First-principles data

the reaction Ti(CH3CH(CH3)O)2(NH)* → Ti(CH3CH(CH3)O)(NH)* + CH3CH(CH3)O* on N/Ti-terminated TiN(100) by RPBE//rev-vdW-DF2 (remark: this method puts whole depositions too far uphill) -> reaction energy (each species adsorbed separately) 0.93 eV